Simulation summary

PdYKCl<sub>6</sub> [P312] | r2SCAN+rVV10 | electron effective mass for density of states calculations: 13 m_0 | conduction band effective density of states N<sub>c</sub> at room temperature: 1.2e+21 per cm³ | energy of the next same-spin conduction band above the lowest conduction band: 0.01 eV | m<sub>h</sub>*: 22 m_0 | hole density-of-states effective mass: 19 m_0 | N<sub>v</sub> at room temperature: 2e+21 per cm³
MnMgPbBr<sub>6</sub> [P-31c] | r2SCAN+U+rVV10 | electron effective mass for density of states calculations: 1.5 m_0 | conduction band effective density of states N<sub>c</sub> at room temperature: 4.6e+19 per cm³ | energy of the next same-spin conduction band above the lowest conduction band: 0.12 eV | m<sub>h</sub>*: 2.0 m_0 | hole density-of-states effective mass: 2.7 m_0 | N<sub>v</sub> at room temperature: 1.1e+20 per cm³
Bi<sub>5</sub>La<sub>3</sub>O<sub>12</sub> [I-43m] | r²SCAN | electron effective mass for density of states calculations: 8.2 m_0 | conduction band effective density of states N<sub>c</sub> at room temperature: 5.9e+20 per cm³ | energy separation to the next conduction band: 0.02 eV | m<sub>h</sub>*: 6.6 m_0 | hole density-of-states effective mass: 12 m_0 | N<sub>v</sub> at room temperature: 1e+21 per cm³
AuLaOS [P2<sub>1</sub>] | r²SCAN | electron effective mass for density of states calculations: 2.2 m_0 | conduction band effective density of states N<sub>c</sub> at room temperature: 8.4e+19 per cm³ | energy separation to the next conduction band: 0.11 eV | m<sub>h</sub>*: 2.1 m_0 | hole density-of-states effective mass: 3.5 m_0 | N<sub>v</sub> at room temperature: 1.6e+20 per cm³
TlMnIBr2 [P21/m] | r2SCAN+U+rVV10 | electron effective mass for density of states calculations: 1.2 m_0 | conduction band effective density of states N<sub>c</sub> at room temperature: 3.4e+19 per cm³ | energy of the next same-spin conduction band above the lowest conduction band: 0.36 eV | m<sub>h</sub>*: 1.3 m_0 | hole density-of-states effective mass: 2.5 m_0 | N<sub>v</sub> at room temperature: 9.6e+19 per cm³
V<sub>2</sub>FeO<sub>6</sub> [P1] | r2SCAN+U | electron effective mass for density of states calculations: 5.3 m_0 | conduction band effective density of states N<sub>c</sub> at room temperature: 3e+20 per cm³ | energy of the next same-spin conduction band above the lowest conduction band: 0.14 eV | m<sub>h</sub>*: 6.1 m_0 | hole density-of-states effective mass: 4.8 m_0 | N<sub>v</sub> at room temperature: 2.6e+20 per cm³
monoclinic strontium aluminate | r²SCAN | electron effective mass for density of states calculations: 0.44 m_0 | conduction band effective density of states N<sub>c</sub> at room temperature: 7.2e+18 per cm³ | energy separation to the next conduction band: 1.91 eV | m<sub>h</sub>*: 6.9 m_0 | hole density-of-states effective mass: 5.7 m_0 | N<sub>v</sub> at room temperature: 3.4e+20 per cm³
Cu<sub>5</sub>Bi<sub>2</sub>B<sub>4</sub>O<sub>14</sub> [P-1] | r²SCAN | electron effective mass for density of states calculations: 9.0 m_0 | conduction band effective density of states N<sub>c</sub> at room temperature: 6.7e+20 per cm³ | energy of the next same-spin conduction band above the lowest conduction band: 0.09 eV | opposite-spin CB edge relative to the overall CB minimum: 0.04 eV | m<sub>h</sub>*: 5.8 m_0 | hole density-of-states effective mass: 9.1 m_0
Cu<sub>6</sub>GeMoS<sub>8</sub> [P6<sub>3</sub>mc] | r²SCAN | electron effective mass for density of states calculations: 12 m_0 | conduction band effective density of states N<sub>c</sub> at room temperature: 1.1e+21 per cm³ | energy separation to the next conduction band: 0.00 eV | m<sub>h</sub>*: 1.5 m_0 | hole density-of-states effective mass: 2.9 m_0 | N<sub>v</sub> at room temperature: 1.3e+20 per cm³
PaLa<sub>2</sub>Na<sub>2</sub>Se<sub>6</sub> [C2/m] | r2SCAN+rVV10 | electron effective mass for density of states calculations: 2.5 m_0 | conduction band effective density of states N<sub>c</sub> at room temperature: 9.7e+19 per cm³ | energy of the next same-spin conduction band above the lowest conduction band: 0.00 eV | opposite-spin CB edge relative to the overall CB minimum: 0.09 eV | hole density-of-states effective mass: 14 m_0 | N<sub>v</sub> at room temperature: 1.3e+21 per cm³
K3Ag3MgBr8 [R-3m] | r2SCAN+rVV10 | electron effective mass for density of states calculations: 0.33 m_0 | conduction band effective density of states N<sub>c</sub> at room temperature: 4.7e+18 per cm³ | energy separation to the next conduction band: 1.32 eV | m<sub>h</sub>*: 2.6 m_0 | hole density-of-states effective mass: 6.1 m_0 | N<sub>v</sub> at room temperature: 3.7e+20 per cm³
Pa<sub>2</sub>RaN<sub>4</sub> [Fd-3m] | r²SCAN | electron effective mass for density of states calculations: 2.5 m_0 | conduction band effective density of states N<sub>c</sub> at room temperature: 1e+20 per cm³ | energy separation to the next conduction band: 0.00 eV | m<sub>h</sub>*: 1.4 m_0 | hole density-of-states effective mass: 2.8 m_0 | N<sub>v</sub> at room temperature: 1.2e+20 per cm³
YAgK<sub>2</sub>Cl<sub>6</sub> [P2<sub>1</sub>/c] | r2SCAN+rVV10 | electron effective mass for density of states calculations: 1.7 m_0 | conduction band effective density of states N<sub>c</sub> at room temperature: 5.5e+19 per cm³ | energy separation to the next conduction band: 0.00 eV | m<sub>h</sub>*: 2.7 m_0 | hole density-of-states effective mass: 7.3 m_0 | N<sub>v</sub> at room temperature: 5e+20 per cm³
Pu<sub>4</sub>PCl<sub>5</sub> [C2/m] | r2SCAN+rVV10 | electron effective mass for density of states calculations: 9.0 m_0 | conduction band effective density of states N<sub>c</sub> at room temperature: 6.8e+20 per cm³ | energy of the next same-spin conduction band above the lowest conduction band: 0.00 eV | m<sub>h</sub>*: 2.5 m_0 | hole density-of-states effective mass: 4.2 m_0 | N<sub>v</sub> at room temperature: 2.2e+20 per cm³
CuCeK<sub>2</sub>F<sub>8</sub> [P-1] | r²SCAN | electron effective mass for density of states calculations: 16 m_0 | conduction band effective density of states N<sub>c</sub> at room temperature: 1.7e+21 per cm³ | energy of the next same-spin conduction band above the lowest conduction band: 0.03 eV | opposite-spin CB edge relative to the overall CB minimum: 0.03 eV | m<sub>h</sub>*: 8.2 m_0 | hole density-of-states effective mass: 9.6 m_0
RhGaNiO<sub>4</sub> [P4<sub>1</sub>22] | r2SCAN+U | electron effective mass for density of states calculations: 0.88 m_0 | conduction band effective density of states N<sub>c</sub> at room temperature: 2.1e+19 per cm³ | energy of the next same-spin conduction band above the lowest conduction band: 0.07 eV | m<sub>h</sub>*: 2.6 m_0 | hole density-of-states effective mass: 2.5 m_0 | N<sub>v</sub> at room temperature: 9.6e+19 per cm³